Calculated properties

According to PBEsol on HSE06 bands + spin-orbit coupling, wurtzite ZnS has an electron mobility (directional average, 300 K) of 458.9 cm²/(V s), an electron mobility in the ab plane at 300 K of 451.7 cm²/(V s), a c-axis component of the electron mobility tensor at 300 K of 473.2 cm²/(V s), an electron mobility parallel to the applied stress at 300 K of 473.2 cm²/(V s), a mean transverse electron mobility (⊥ to the loading axis, 300 K) of 451.7 cm²/(V s) and a directionally averaged hole mobility at 300 K of 41.02 cm²/(V s). Experiment gives ZnS (wurtzite, P63mc) an electron mobility of 165 cm²/(V s) (along c, drift mobility). Experiment gives ZnS (zincblende, F-43m) an electron mobility of 0.014 m²/(V s) (293 K). Experiment gives ZnS (α, wurtzite, P63mc) an electron mobility of 165 cm²/(V s) (in the basal plane). Experiment gives ZnS (β, zincblende, F-43m) a hole mobility of 10 cm²/(V s).
At the PBEsol on HSE06 bands + spin-orbit coupling level, ScAlN2 (space group R-3m) (remark: doubtful) shows an electron mobility (directional average, 300 K) of 524.3 cm²/(V s), an electron mobility in the ab plane at 300 K of 510.3 cm²/(V s), a c-axis component of the electron mobility tensor at 300 K of 552.4 cm²/(V s), a directionally averaged hole mobility at 300 K of 324.0 cm²/(V s), a hole mobility in the ab plane at 300 K of 178.6 cm²/(V s) and a hole mobility along the c axis at 300 K of 614.9 cm²/(V s).
According to PBEsol on HSE06 bands + spin-orbit coupling, Ca3NSb (space group Pm-3m) has an electron mobility (directional average, 300 K) of 188.6 cm²/(V s), an electron mobility parallel to the applied stress at 300 K of 188.6 cm²/(V s), a mean transverse electron mobility (⊥ to the loading axis, 300 K) of 188.6 cm²/(V s), a directionally averaged hole mobility at 300 K of 271.2 cm²/(V s), a μp (∥ stress, 300 K) of 271.2 cm²/(V s) and a mean hole mobility transverse to the applied stress at 300 K of 271.2 cm²/(V s).
At the PBEsol on HSE06 bands + spin-orbit coupling level, GaScAl2N4 (space group R-3m, #166) shows an electron mobility (directional average, 300 K) of 203.2 cm²/(V s), an electron mobility in the ab plane at 300 K of 219.1 cm²/(V s), a c-axis component of the electron mobility tensor at 300 K of 171.4 cm²/(V s), a directionally averaged hole mobility at 300 K of 100.6 cm²/(V s), a hole mobility in the ab plane at 300 K of 34.06 cm²/(V s) and a hole mobility along the c axis at 300 K of 233.7 cm²/(V s).
According to PBEsol on HSE06 bands + spin-orbit coupling, zinc-blende CdTe ((001) in-plane biaxial strain of -0.5%) has an electron mobility (directional average, 300 K) of 1303 cm²/(V s), an electron mobility (strain-plane average, 300 K) of 1303 cm²/(V s), an electron mobility perpendicular to the strained plane at 300 K of 1303 cm²/(V s), a directionally averaged hole mobility at 300 K of 104.5 cm²/(V s), a μp (∥ strained plane, avg., 300 K) of 107.5 cm²/(V s) and a hole mobility μh normal to the plane of strain at 300 K of 98.39 cm²/(V s). In the lab, unstrained CdTe (F-43m) shows a hole mobility of 100 cm²/(V s) (maximum value). In the lab, unstrained CdTe (zincblende, F-43m) shows an electron mobility of 1050 cm²/(V s) (300 K, high purity).
At the PBEsol on HSE06 bands + spin-orbit coupling level, BN (space group P-6m2, #187) shows an electron mobility (directional average, 300 K) of 35.15 cm²/(V s), an electron mobility in the ab plane at 300 K of 50.63 cm²/(V s), a c-axis component of the electron mobility tensor at 300 K of 4.177 cm²/(V s), a directionally averaged hole mobility at 300 K of 92.00 cm²/(V s), a hole mobility in the ab plane at 300 K of 133.7 cm²/(V s) and a hole mobility along the c axis at 300 K of 8.631 cm²/(V s). Measurements on BN (cubic, F-43m) find a hole mobility of 500 cm²/(V s) (300 K, p-type, acceptor concentration 5e18 cm-3). Measurements on BN (zincblende, F-43m) find an electron mobility of 200 cm²/(V s) (n-type, highest achieved, donor density 6e16 cm-3).
According to PBEsol on HSE06 bands + spin-orbit coupling, zinc-blende AlAs (space group F-43m) (+1.5% uniaxial strain along [110]) has an electron mobility (directional average, 300 K) of 511.3 cm²/(V s), an electron mobility parallel to the applied stress at 300 K of 765.6 cm²/(V s), a mean transverse electron mobility (⊥ to the loading axis, 300 K) of 384.1 cm²/(V s), a directionally averaged hole mobility at 300 K of 255.6 cm²/(V s), a μp (∥ stress, 300 K) of 132.1 cm²/(V s) and a mean hole mobility transverse to the applied stress at 300 K of 317.4 cm²/(V s). Measurements on unstrained AlAs (F-43m) find a hole mobility of 105 cm²/(V s) (300 K). Measurements on unstrained AlAs (cubic, F-43m) find an electron mobility of 180 cm²/(V s) (300 K).
According to PBEsol on HSE06 bands + spin-orbit coupling, InGaP2 (space group P3m1, #156) (+1.2% axial strain in the [0001] direction) has an electron mobility (directional average, 300 K) of 2383 cm²/(V s), an electron mobility parallel to the applied stress at 300 K of 2166 cm²/(V s), a mean transverse electron mobility (⊥ to the loading axis, 300 K) of 2492 cm²/(V s), a directionally averaged hole mobility at 300 K of 177.3 cm²/(V s), a μp (∥ stress, 300 K) of 104.1 cm²/(V s) and a mean hole mobility transverse to the applied stress at 300 K of 213.9 cm²/(V s). When Ga0.5In0.5P (alloy, F-43m) is measured, the electron mobility is 3000 cm²/(V s) (2e+15 carriers per cm³, 300 K, undoped, n-type) and the hole mobility is 40 cm²/(V s) (1e+18 carriers per cm³, 300 K, p-type, Zn-doped).